Computed values

crystal  space group  functional  DOS effective mass of electrons m_de [mₑ]  m*_e along the lightest axis [mₑ]  maximum directional electron effective mass [mₑ]  interband spacing to the next-higher band at the electron band edge [eV]  hole DOS mass [mₑ]  effective hole mass m_h* along the direction of smallest mass [mₑ]
PbBi2S4  Imma  r2SCAN+rVV10  0.17  0.10  0.45  0.19  0.11  0.09